Simulation summary

According to BEEF-vdW on rev-vdW-DF2 geometries, an ordered monolayer of the phosphonic acid C6H6F9O3P (R-PO(OH)2 → RPO3H* + H*, R = 1H,1H,2H,2H-perfluorohexyl, H* on a surface anion) on uncovered (10-10) surface of hexagonal wurtzite-type ZnO (2.39 molecules per nm², 2 per cell) (remark: this kind of calculation missed its lab check; such changes were mostly too negative) has a change in work function on coating (the step in the vacuum level, with no band bending) of 0.99 eV.